amorphous gallium-zinc oxide (1:2 Ga:Zn), Zn atom (with a share of the trapped electrons; neighbours O at 2.00, 2.01 and 2.04 Å; nearest metal Ga at 2.36 Å; 4.55 Å from the defect) at interstitial H (charge -1; as a hydroxyl; nearest metals Ga at 2.3 Å, Ga at 2.5 Å, Ga at 2.6 Å, Zn at 3.1 Å and Zn at 3.1 Å)
functional: r2SCAN
remark: a learned potential made the glass; metals trap two of the electrons, and in HSE06 such forms are almost never as stable as charge +1
gain of s electrons in the atom's sphere (relative to the same atom without the defect): 0.14

amorphous In-Ga-Zn oxide (In:Ga:Zn = 4:2:3), In atom (with a share of the trapped electrons; neighbours O at 2.05, 2.16, 2.20, 2.31 and 2.42 Å; nearest metal Zn at 2.98 Å; 2.14 Å from the defect) at an O vacancy holding one H (charge -1; as H on metal; the missing O was bonded to 1 In, 1 Ga and 2 Zn; nearest metals In at 1.4 Å, In at 2.1 Å, In at 2.1 Å, Zn at 3.0 Å and Ga at 3.4 Å)
functional: r2SCAN
remark: a learned potential made the glass; metals trap two of the electrons, and in HSE06 such forms are almost never as stable as charge +1
gain of s electrons in the atom's sphere (relative to the same atom without the defect): 0.06

amorphous indium-zinc oxide (1:1 In:Zn), In atom (with a share of the trapped electrons; neighbours O at 2.04, 2.42 and 2.43 Å; H at 2.35 Å; nearest metal In at 2.82 Å; 2.22 Å from the defect) at an O vacancy holding one H (charge -1; as H on metal; the missing O was bonded to 1 In and 3 Zn; nearest metals Zn at 1.8 Å, Zn at 2.1 Å, In at 2.2 Å, Zn at 2.4 Å and Zn at 3.3 Å)
functional: r2SCAN
remark: a learned potential made the glass; it may ionize in a larger cell; metals trap two of the electrons, and in HSE06 such forms are almost never as stable as charge +1
gain of s electrons in the atom's sphere (relative to the same atom without the defect): 0.21

low-density non-crystalline InGaZnO4 (mass density 5.53 g/cm³), Zn atom (with a share of the trapped electrons; neighbours O at 1.91 and 2.03 Å; nearest metal Ga at 2.50 Å; 1.75 Å from the defect) at an O vacancy (charge 0; the missing O was bonded to 1 Ga and 3 Zn; nearest metals Zn at 1.7 Å, Ga at 1.8 Å, Zn at 2.2 Å, Zn at 3.3 Å and Zn at 3.5 Å)
functional: r2SCAN
remark: a learned potential made the glass
gain of s electrons in the atom's sphere (relative to the same atom without the defect): 0.14

amorphous In-Ga-Zn-O (In:Ga:Zn = 2:1:3), In atom (with a share of the trapped electrons; neighbours O at 2.12, 2.12, 2.17 and 2.21 Å; nearest metal Ga at 2.83 Å; 1.94 Å from the defect) at an O vacancy (charge 0; the missing O was bonded to 1 In, 2 Ga and 1 Zn; nearest metals Ga at 1.5 Å, In at 1.9 Å, Zn at 2.0 Å, Ga at 2.4 Å and In at 3.2 Å)
functional: r2SCAN
remark: a learned potential made the glass
gain of s electrons in the atom's sphere (relative to the same atom without the defect): 0.05

amorphous In-Ga-Zn-O (In:Ga:Zn = 1:2:1), Ga atom (with a share of the trapped electrons; neighbours O at 1.90, 1.90 and 1.95 Å; nearest metal In at 2.60 Å; 2.38 Å from the defect) at interstitial H (charge -1; as a hydroxyl; nearest metals Ga at 2.4 Å, In at 2.5 Å, Ga at 2.8 Å, Ga at 2.9 Å and In at 3.0 Å)
functional: r2SCAN
remark: a learned potential made the glass; it may ionize in a larger cell; metals trap two of the electrons, and in HSE06 such forms are almost never as stable as charge +1; includes a lasting rearrangement of the glass
gain of s electrons in the atom's sphere (relative to the same atom without the defect): 0.14

amorphous gallium-zinc oxide (1:1 Ga:Zn), Ga atom (with a share of the trapped electrons; neighbours O at 1.94, 2.01 and 2.02 Å; nearest metal Zn at 2.72 Å; 1.62 Å from the defect) at an O vacancy (charge 0; the missing O was bonded to 1 Ga and 3 Zn; nearest metals Ga at 1.6 Å, Zn at 1.8 Å, Zn at 2.5 Å, Zn at 2.7 Å and Ga at 3.6 Å)
functional: r2SCAN
remark: a learned potential made the glass
gain of s electrons in the atom's sphere (relative to the same atom without the defect): 0.18

amorphous In-Ga-Zn-O (In:Ga:Zn = 2:1:2), Ga atom (with a share of the trapped electrons; neighbours O at 1.86, 1.90 and 1.92 Å; nearest metal In at 2.59 Å; 2.45 Å from the defect) at interstitial H (charge -1; as a hydroxyl; nearest metals Zn at 2.3 Å, Ga at 2.5 Å, Ga at 2.5 Å, Zn at 2.6 Å and Zn at 2.8 Å)
functional: r2SCAN
remark: a learned potential made the glass; metals trap two of the electrons, and in HSE06 such forms are almost never as stable as charge +1
gain of s electrons in the atom's sphere (relative to the same atom without the defect): 0.10

amorphous In-Ga-Zn-O (In:Ga:Zn = 1:1:2), Zn atom (with a share of the trapped electrons; neighbours O at 1.95, 2.05 and 2.16 Å; nearest metal Ga at 2.39 Å; 3.61 Å from the defect) at an O vacancy holding one H (charge -1; as H on metal; the missing O was bonded to 1 Ga and 2 Zn; nearest metals Zn at 1.6 Å, Zn at 1.9 Å, Ga at 2.0 Å, Zn at 2.9 Å and Ga at 3.3 Å)
functional: r2SCAN
remark: a learned potential made the glass; it may ionize in a larger cell; metals trap two of the electrons, and in HSE06 such forms are almost never as stable as charge +1
gain of s electrons in the atom's sphere (relative to the same atom without the defect): 0.07

amorphous In-Ga-Zn oxide (In:Ga:Zn = 3:1:2), Ga atom (with a share of the trapped electrons; neighbours O at 1.88, 1.88 and 1.94 Å; nearest metal In at 2.84 Å; 1.5 Å from the defect) at an O vacancy (charge 0; the missing O was bonded to 2 In and 1 Ga; nearest metals Ga at 1.5 Å, In at 1.8 Å, In at 2.5 Å, Ga at 3.4 Å and Zn at 3.5 Å)
functional: r2SCAN
remark: a learned potential made the glass
gain of s electrons in the atom's sphere (relative to the same atom without the defect): 0.08

amorphous In-Ga-Zn-O (In:Ga:Zn = 3:1:1), Ga atom (with a share of the trapped electrons; neighbours O at 1.91, 1.93, 2.06 and 2.23 Å; nearest metal In at 2.68 Å; 1.56 Å from the defect) at an O vacancy (charge 0; the missing O was bonded to 1 In and 2 Ga; nearest metals Ga at 1.6 Å, In at 1.7 Å, Ga at 2.4 Å, Zn at 2.6 Å and In at 3.4 Å)
functional: r2SCAN
remark: a learned potential made the glass
gain of s electrons in the atom's sphere (relative to the same atom without the defect): 0.08

amorphous In-Ga-Zn-O (In:Ga:Zn = 1:1:4), Zn atom (with a share of the trapped electrons; neighbours O at 1.87, 2.00 and 2.49 Å; nearest metal Zn at 2.48 Å; 1.58 Å from the defect) at an O vacancy holding one H (charge -1; as H on metal; the missing O was bonded to 1 In, 1 Ga and 2 Zn; nearest metals Zn at 1.6 Å, In at 1.6 Å, Zn at 2.1 Å, Zn at 2.4 Å and Ga at 2.9 Å)
functional: r2SCAN
remark: a learned potential made the glass; it may ionize in a larger cell; metals trap two of the electrons, and in HSE06 such forms are almost never as stable as charge +1
gain of s electrons in the atom's sphere (relative to the same atom without the defect): 0.08

amorphous In-Ga-Zn-O (In:Ga:Zn = 5:1:3), Ga atom (with a share of the trapped electrons; neighbours O at 1.87, 1.87 and 1.98 Å; nearest metal In at 2.71 Å; 2.09 Å from the defect) at an O vacancy holding one H (charge -1; as H on metal; the missing O was bonded to 1 Ga and 2 Zn; nearest metals Zn at 2.0 Å, Zn at 2.0 Å, Ga at 2.1 Å, In at 2.6 Å and Ga at 3.3 Å)
functional: r2SCAN
remark: a learned potential made the glass; metals trap two of the electrons, and in HSE06 such forms are almost never as stable as charge +1
gain of s electrons in the atom's sphere (relative to the same atom without the defect): 0.08

amorphous In-Ga-Zn-O (In:Ga:Zn = 5:1:6), Zn atom (with a share of the trapped electrons; neighbours O at 1.99, 2.00 and 2.01 Å; nearest metal Ga at 2.54 Å; 1.72 Å from the defect) at an O vacancy (charge 0; the missing O was bonded to 1 In, 1 Ga and 1 Zn; nearest metals Ga at 1.5 Å, Zn at 1.7 Å, In at 2.4 Å, Zn at 3.2 Å and In at 3.7 Å)
functional: r2SCAN
remark: a learned potential made the glass
gain of s electrons in the atom's sphere (relative to the same atom without the defect): 0.04

amorphous In-Ga-Zn-O (In:Ga:Zn = 1:3:6), Zn atom (with a share of the trapped electrons; neighbours O at 1.96, 1.98 and 2.03 Å; nearest metal Ga at 2.52 Å; 1.53 Å from the defect) at an O vacancy (charge 0; the missing O was bonded to 1 Ga and 3 Zn; nearest metals Zn at 1.5 Å, Ga at 1.5 Å, Zn at 2.0 Å, Zn at 2.3 Å and Zn at 3.4 Å)
functional: r2SCAN
remark: a learned potential made the glass
gain of s electrons in the atom's sphere (relative to the same atom without the defect): 0.05

amorphous In-Ga-Zn oxide (In:Ga:Zn = 4:1:1), Ga atom (with a share of the trapped electrons; neighbours O at 1.86, 1.86 and 1.92 Å; nearest metal In at 2.61 Å; 2.62 Å from the defect) at an O vacancy holding one H (charge -1; as H on metal; the missing O was bonded to 3 In and 1 Ga; nearest metals In at 2.2 Å, In at 2.2 Å, Ga at 2.6 Å, In at 2.9 Å and In at 3.0 Å)
functional: r2SCAN
remark: a learned potential made the glass; metals trap two of the electrons, and in HSE06 such forms are almost never as stable as charge +1; includes a lasting rearrangement of the glass
gain of s electrons in the atom's sphere (relative to the same atom without the defect): 0.14

amorphous indium-zinc oxide (5:1 In:Zn), In atom (with a share of the trapped electrons; neighbours O at 2.12, 2.15, 2.22 and 2.23 Å; nearest metal In at 3.11 Å; 2.85 Å from the defect) at interstitial H (charge -1; as a hydroxyl; nearest metals In at 2.6 Å, In at 2.7 Å, In at 2.8 Å, In at 2.9 Å and In at 2.9 Å)
functional: r2SCAN
remark: a learned potential made the glass; it may ionize in a larger cell; metals trap two of the electrons, and in HSE06 such forms are almost never as stable as charge +1; includes a lasting rearrangement of the glass
gain of s electrons in the atom's sphere (relative to the same atom without the defect): 0.07

amorphous In-Ga-Zn-O (In:Ga:Zn = 2:2:1), In atom (with a share of the trapped electrons; neighbours O at 2.11, 2.16 and 2.34 Å; nearest metal Ga at 2.65 Å; 2.75 Å from the defect) at interstitial H (charge -1; as a hydroxyl; nearest metals Ga at 2.3 Å, In at 2.5 Å, In at 2.7 Å, In at 2.9 Å and Zn at 3.2 Å)
functional: r2SCAN
remark: a learned potential made the glass; metals trap two of the electrons, and in HSE06 such forms are almost never as stable as charge +1
gain of s electrons in the atom's sphere (relative to the same atom without the defect): 0.14

a-In2O3, In atom (with a share of the trapped electrons; neighbours O at 2.07, 2.13, 2.14 and 2.40 Å; nearest metal In at 2.85 Å; 2.9 Å from the defect) at interstitial H (charge -1; as a hydroxyl; nearest metals In at 2.7 Å, In at 2.8 Å, In at 2.9 Å, In at 3.0 Å and In at 3.1 Å)
functional: r2SCAN
remark: a learned potential made the glass; it may ionize in a larger cell; metals trap two of the electrons, and in HSE06 such forms are almost never as stable as charge +1
gain of s electrons in the atom's sphere (relative to the same atom without the defect): 0.06

amorphous In-Zn oxide (In:Zn = 1:3), In atom (with a share of the trapped electrons; neighbours O at 2.12, 2.24, 2.31, 2.33 and 2.33 Å; nearest metal Zn at 2.84 Å; 2.01 Å from the defect) at an O vacancy (charge 0; the missing O was bonded to 3 In and 1 Zn; nearest metals In at 2.0 Å, In at 2.0 Å, In at 2.7 Å, Zn at 2.7 Å and Zn at 2.9 Å)
functional: r2SCAN
remark: a learned potential made the glass; it may ionize in a larger cell
gain of s electrons in the atom's sphere (relative to the same atom without the defect): 0.08

amorphous Ga2O3, Ga atom (with a share of the trapped electrons; neighbours O at 1.89, 1.98, 2.03 and 2.04 Å; nearest metal Ga at 2.45 Å; 1.5 Å from the defect) at an O vacancy (charge 0; the missing O was bonded to 3 Ga; nearest metals Ga at 1.4 Å, Ga at 1.5 Å, Ga at 2.3 Å, Ga at 3.2 Å and Ga at 3.6 Å)
functional: r2SCAN
remark: a learned potential made the glass
gain of s electrons in the atom's sphere (relative to the same atom without the defect): 0.07

amorphous indium-gallium oxide (2:1 In:Ga), In atom (with a share of the trapped electrons; neighbours O at 2.14, 2.16, 2.23 and 2.24 Å; nearest metal In at 2.90 Å; 1.81 Å from the defect) at an O vacancy (charge 0; the missing O was bonded to 2 In and 1 Ga; nearest metals In at 1.5 Å, In at 1.8 Å, Ga at 1.9 Å, Ga at 3.5 Å and In at 3.6 Å)
functional: r2SCAN
remark: a learned potential made the glass
gain of s electrons in the atom's sphere (relative to the same atom without the defect): 0.11

amorphous gallium-zinc oxide (5:1 Ga:Zn), Ga atom (with a share of the trapped electrons; neighbours O at 1.85, 1.97 and 2.01 Å; nearest metal Ga at 2.58 Å; 1.45 Å from the defect) at an O vacancy (charge 0; the missing O was bonded to 3 Ga; nearest metals Ga at 1.4 Å, Ga at 1.5 Å, Ga at 2.1 Å, Ga at 3.2 Å and Ga at 3.3 Å)
functional: r2SCAN
remark: a learned potential made the glass
gain of s electrons in the atom's sphere (relative to the same atom without the defect): 0.09

amorphous In-Ga-Zn-O (In:Ga:Zn = 3:2:1), In atom (with a share of the trapped electrons; neighbours O at 2.16, 2.21 and 2.46 Å; nearest metal Ga at 3.00 Å; 1.43 Å from the defect) at an O vacancy (charge 0; the missing O was bonded to 3 In and 1 Ga; nearest metals In at 1.4 Å, Ga at 2.1 Å, In at 2.3 Å, In at 2.6 Å and Zn at 3.3 Å)
functional: r2SCAN
remark: a learned potential made the glass; it may ionize in a larger cell
gain of s electrons in the atom's sphere (relative to the same atom without the defect): 0.27

amorphous In-Ga-Zn-O (In:Ga:Zn = 1:3:2), In atom (with a share of the trapped electrons; neighbours O at 2.10, 2.10, 2.16, 2.43 and 2.59 Å; nearest metal Ga at 2.60 Å; 2.71 Å from the defect) at interstitial H (charge -1; as a hydroxyl; nearest metals Zn at 2.4 Å, In at 2.7 Å, Ga at 2.7 Å, Zn at 2.7 Å and In at 2.8 Å)
functional: r2SCAN
remark: a learned potential made the glass; metals trap two of the electrons, and in HSE06 such forms are almost never as stable as charge +1; includes a lasting rearrangement of the glass
gain of s electrons in the atom's sphere (relative to the same atom without the defect): 0.09

amorphous In-Ga-Zn-O (In:Ga:Zn = 1:4:1), In atom (with a share of the trapped electrons; neighbours O at 2.11, 2.23, 2.27 and 2.46 Å; nearest metal Ga at 2.66 Å; 4.24 Å from the defect) at interstitial H (charge -1; as a hydroxyl; nearest metals Ga at 2.4 Å, Ga at 2.5 Å, Ga at 2.9 Å, In at 3.1 Å and Ga at 3.3 Å)
functional: r2SCAN
remark: a learned potential made the glass; metals trap two of the electrons, and in HSE06 such forms are almost never as stable as charge +1
gain of s electrons in the atom's sphere (relative to the same atom without the defect): 0.19

amorphous indium-gallium oxide (3:1 In:Ga), Ga atom (with a share of the trapped electrons; neighbours O at 1.87, 1.87 and 1.90 Å; nearest metal Ga at 2.58 Å; 1.6 Å from the defect) at an O vacancy (charge 0; the missing O was bonded to 1 In and 2 Ga; nearest metals Ga at 1.6 Å, Ga at 1.9 Å, In at 2.0 Å, Ga at 3.2 Å and In at 3.2 Å)
functional: r2SCAN
remark: a learned potential made the glass
gain of s electrons in the atom's sphere (relative to the same atom without the defect): 0.08